DFT results

compound; method; shortest distance across the interface [angstrom]; interface dipole potential step ΔV [eV]
hexagonal Ti(0001) on a cubic CsBr(110) substrate; r²SCAN+rVV10; 2.78; 3.54
hexagonal Ti(10-10) on a rock-salt SrPo(100) substrate; r²SCAN+rVV10; 2.86; 1.12